hydroxylated α-Al2O3(0001) surface with 15.3 bridging OH groups per nm², band of the antisymmetric C-H stretch of CH3 bonded to Si (6 modes per cell) at the reacting site before the step O-SiMe3* + ZnEt2 → O-ZnEt* + SiMe3Et (earlier: SiMe3(NMe2) binds at O-H and loses NMe2 as HNMe2), 1.4 nm² per periodic cell by rev-vdW-DF2 → mean bond distance of the stretching bonds 1.104 Å